Task: estimate the DFT (r2SCAN) result for the Ca 2p core level of Ca2Pt2Al (C2/c) (reference: calcium, in space group 225).
Answer: binding energy from the Fermi level 345.50 eV, binding energy shift -0.70 eV, initial state part of the shift -1.32 eV and screening part of the shift 0.62 eV

Task: estimate the hybrid DFT (HSE06) result for the In 3d5/2 level in tetragonal Sc2RuIn (P4/mmm, #123).
Answer: binding energy from the Fermi level 441.14 eV

Task: estimate the DFT (r2SCAN) result for the Pt 4f level in trigonal Pt2In3 (P-3m1, #164) (reference: platinum, in space group 225).
Answer: binding energy from the Fermi level 71.93 eV, binding energy shift 0.86 eV, initial state part of the shift 0.08 eV and screening part of the shift 0.78 eV

Q: What does DFT (r2SCAN) give for the V 2p level in cubic V3Fe (Fm-3m, #225) (reference: vanadium, in space group 229)?
A: The binding energy from the Fermi level is 511.98 eV, the binding energy shift is -0.12 eV, the initial state part of the shift is -0.12 eV and the screening part of the shift is 0.00 eV.

Q: What does DFT (r2SCAN) give for the Sn 3d core level of Sn3Ge (P-4m2) (reference: white tin, in space group 141)?
A: The binding energy from the Fermi level is 485.27 eV, the binding energy shift is 0.37 eV, the initial state part of the shift is 0.02 eV and the screening part of the shift is 0.35 eV.

Task: estimate the DFT (r2SCAN) result for the Si 2p level in triclinic Ni7PtSi8 (P-1, #2) (reference: silicon, in space group 227).
Answer: binding energy from the Fermi level 99.43 eV, binding energy shift 0.64 eV, initial state part of the shift 1.02 eV and screening part of the shift -0.38 eV

Task: estimate the DFT (r2SCAN) result for the Bi 4f level in orthorhombic BiIn2S4 (Imma, #74) (reference: bismuth, in space group 166).
Answer: binding energy from the Fermi level 158.79 eV, binding energy shift 1.79 eV, initial state part of the shift 1.62 eV and screening part of the shift 0.18 eV

Task: estimate the hybrid DFT (HSE06) result for the Nb 3d5/2 level in hexagonal NbS (P-6m2, #187).
Answer: binding energy from the Fermi level 202.64 eV

Q: What does hybrid DFT (HSE06) give for the Mg 2p3/2 core level of MgAu5Al (P4/mmm)?
A: The binding energy from the Fermi level is 50.12 eV.

Q: What does DFT (r2SCAN) give for the O 1s level in anti-ThCr2Si2-type La2BiO2 (reference: IrO2, in space group 136)?
A: The binding energy from the Fermi level is 529.62 eV, the binding energy shift is -0.38 eV, the initial state part of the shift is -1.23 eV and the screening part of the shift is 0.85 eV.

Task: estimate the DFT (r2SCAN) result for the Pd 3d level in monoclinic NiPd3Si4 (P21/m, #11) (reference: palladium, in space group 225).
Answer: binding energy from the Fermi level 337.69 eV, binding energy shift 2.61 eV, initial state part of the shift 1.93 eV and screening part of the shift 0.68 eV

Q: What does DFT (r2SCAN) give for the W 4f level in cubic V3W5 (Im-3m, #229) (reference: tungsten, in space group 229)?
A: The binding energy from the Fermi level is 30.51 eV, the binding energy shift is -0.89 eV, the initial state part of the shift is -0.83 eV and the screening part of the shift is -0.05 eV.

Task: estimate the DFT (r2SCAN) result for the Os 4f level in tetragonal TbOs2Si2 (I4/mmm, #139) (reference: osmium, in space group 194).
Answer: binding energy from the Fermi level 49.53 eV, binding energy shift -1.17 eV, initial state part of the shift -1.34 eV and screening part of the shift 0.17 eV